| Compound | Space group | System | Theory | Result |
|---|---|---|---|---|
| hexagonal hafnium zirconium niobium nitride HfZrNb2N4 | P-6m2 | carbon-for-nitrogen substitution (next to 3 Nb and 3 Zr), 1 in 16 | PBEsol | density of states N(E) averaged over approximately EF ± 0.4 eV 0.368 states/eV per atom |
| hexagonal Pt-Cu-Zn-Sn compound PtCuZn3Sn2 | P6_3/mmc | magnesium-for-tin substitution, 1 in 12 | r2SCAN+SOC | density of states N(E) averaged over approximately EF ± 0.4 eV 0.239 states/eV per atom |
| Ti2AlC MAX phase | P63/mmc | Sc substituting for Ti, 1 in 16 | MS-B86bl | density of states N(E) averaged over approximately EF ± 0.4 eV 0.391 states/eV per atom |
| tetragonal Au-Ag compound Au5Ag | P4/mmm | platinum-for-silver substitution, 1 in 4 | LDA | density of states N(E) averaged over approximately EF ± 0.4 eV 0.291 states/eV per atom |
| NiAs-type SnCu | - | - | HSE06 | density of states N(E) averaged over approximately EF ± 0.4 eV 0.274 states/eV per atom |
| Fe7Ni | I4/mmm | - | r2SCAN | density of states N(E) averaged over approximately EF ± 0.4 eV 0.529 states/eV per atom; spin polarisation in the vicinity of the Fermi level -51.56 %; maximum local spin moment 2.907 Bohr magnetons |
| rhombohedral Y-Sc-Pd-In compound YSc2Pd4In | R-3m | neutral yttrium antisite on the indium site, 32-atom cell | PBEsol | density of states N(E) averaged over approximately EF ± 0.4 eV 0.607 states/eV per atom |
| trigonal BaSi2 | - | neutral silicon antisite on the barium site, 27-atom cell | r2SCAN+D4 | density of states N(E) averaged over approximately EF ± 0.4 eV 0.287 states/eV per atom |